Computed values

DLPNO-CCSD(T)/CBS//B3LYP-D4 plus ωB97M-V/SMD solvation predicts that the oxidation reaction between H2O2(aq) and the silicon-carbon bond of Si(OH)F2-CH3 (cluster representation of a low-permittivity organosilicate) (3 further explicit waters, etchant at 1 mol/L, an alternative to the lowest path found, multistep oxidation) (remark: this method missed its lab check) has a Gibbs energy barrier at 25 °C (largest rise from the reactants or any minimum reached first) of 149.1 kJ/mol.
DLPNO-CCSD(T)/CBS//B3LYP-D4 plus ωB97M-V/SMD solvation gives the aqueous cleavage of the Ga-N bond of [Ga(OH)3-NH2]⁻ (a cluster model of GaN in an alkali) by F⁻ (3 further explicit waters, etchant at 1 mol/L, a path on which the metal first binds the new group) (remark: this method missed its lab check; continuum solvation is poor at so high a charge; the metal has fewer neighbors than in many solids, so may react far more easily than its film; the metal may hold too few waters; ωB97M-V's barriers on metals are below measured ones) a Gibbs energy barrier at 25 °C (largest rise from the reactants or any minimum reached first) of 65.3 kJ/mol and a log10 of the Eyring rate per bond in s⁻¹ (25 °C, 1 mol/L of etchant) of 1.3.